GeBr2F2 (C2/c) | strained cells' stresses (r2SCAN+rVV10) | longitudinal elastic modulus (AMSET input): 16 GPa
ZnAl2GeN4 (Pmn21) | HSE | calculated direct gap E_g^dir: 4.44 eV | calculated band gap with SOC: 4.44 eV | density ρ: 4.74 g/cm3 | decomposition energy (negative if stable): -2 meV/atom